At the PBE0-D3(BJ) level, the gas-phase reaction Ru(C4H6)(CO)3 → Ru(C4H6)(CO)2 + CO (C4H6: butadiene) shows a Ru-C distance to the leaving ligand in the reactant of 1.912 Å, a total Wiberg-Mayer bond order to the leaving ligand of 0.89, a relaxed force constant of the bond that breaks of 268 N/m, a Bader charge on the leaving ligand in the reactant of -0.17 e and an electronic dissociation energy to unrelaxed fragments of 211 kJ/mol.
At the PBE0-D3(BJ) level, the gas-phase reaction Ru(CO)4(thf) → Ru(CO)3(thf) + CO (thf: tetrahydrofuran) shows a Ru-C distance to the leaving ligand in the reactant of 1.943 Å, a total Wiberg-Mayer bond order to the leaving ligand of 0.81, a relaxed force constant of the bond that breaks of 212 N/m, a Bader charge on the leaving ligand in the reactant of -0.23 e and an electronic dissociation energy to unrelaxed fragments of 176 kJ/mol.
According to PBE0-D3(BJ), the gas-phase reaction RuCpMe(CO)2 → RuCp(CO)2 + Me has a Ru-C distance to the leaving ligand in the reactant of 2.134 Å, a total Wiberg-Mayer bond order to the leaving ligand of 0.71, a relaxed force constant of the bond that breaks of 196 N/m, a Bader charge on the leaving ligand in the reactant of -0.22 e and an electronic dissociation energy to unrelaxed fragments of 277 kJ/mol.